We ran HSE06 on r²SCAN geometries on a Ga atom (bonded to 4 O; 3.84 Å from the defect) at interstitial H (charge -1; as a hydroxyl; nearest metals Zn at 2.5 Å, In at 2.7 Å, In at 2.7 Å, Zn at 3.1 Å and In at 3.3 Å) in low-density amorphous structure of InGaZnO<sub>4</sub> at 5.24 grams per cubic centimetre (remark: such values missed their lab check; a learned potential made the glass; it may ionize in a larger cell; metals trap two of the electrons, and in HSE06 such forms are almost never as stable as charge +1; includes a lasting rearrangement of the glass) and found that its quadrupole coupling C_Q of ⁷¹Ga is 16.1 MHz. We ran harmonic transition-state theory on r²SCAN+rVV10//rev-vdW-DF2 on the reaction Ti(CH3CH(CH3)O)3* → Ti(CH3CH(CH3)O)2* + CH3CH(CH3)O* on Al-terminated γ-TiAl(110) (remark: the same calculation in rev-vdW-DF2 missed its lab check on barriers; the energy of spin polarization is rev-vdW-DF2's; the program warned about an electronic state; the slab's lower magnetic state isn't used) and found that its log10 of the forward rate constant in s⁻¹ (200 °C) is 1.0, its log10 of the forward rate constant in s⁻¹ (300 °C) is 3.0, its log10 of the forward rate constant in s⁻¹ (400 °C) is 4.3 and its log10 of the backward rate constant in s⁻¹ (300 °C, per site at unit coverages) is 7.7.